{"compound": "4H-SiC", "space_group": "P63mc", "system": "Si on C's site next to vanadium (V, which isn't a vacancy) on Si's site, 4H polytype, charge +2, spin 1/2, on the hexagonal site of C and the hexagonal site of Si, about Cs symmetry, nucleus: V with 4 C at 2.14 to 2.39 Å and 6 Si at 2.17 to 2.64 Å, part of the defect and with the most spin", "method": "r²SCAN on HSE06 geometries", "remark": "not checked against measurements", "⁵¹V quadrupolar coupling constant [MHz]": -5.32}